Simulation summary

optB88-vdW//rev-vdW-DF2 predicts that Ru(hfac)2(CO)2 adsorbed on Ru(0001) precovered with 23.9 B per nm² (1.59 nm² cell, hfac: hexafluoroacetylacetonate) (remark: the same calculation in rev-vdW-DF2 missed its lab check on clean surfaces; the search may have missed a lower arrangement of the layer; the clean surface was searched harder than the layer) has a change in adsorption energy from the clean surface (positive if weaker) of 2.11 eV.